Computed values

| Crystal | Space group | Theory | Unscreened Drude plasma energy [eV] | Smallest principal Drude plasma energy ħω_p [eV] | Lowest plasmon energy [eV] | Total solar absorptance of an opaque surface [%] | Daylight transmittance of a 10 nm film [%] | Hyperbolic window width [eV] |
|---|---|---|---|---|---|---|---|---|
| LaGaC | C2/m, No. 12 | r2SCAN | 2.83 | 2.29 | 12.86 | 49 | 28 | 0.00 |